Calculated properties

According to r2SCAN, the (11-21) PdMg₂ surface (space group P6₂22) has a work function of 3.94 eV. At the r2SCAN level, the (051) Pt₂Ta surface (space group Immm) shows a work function of 5.01 eV.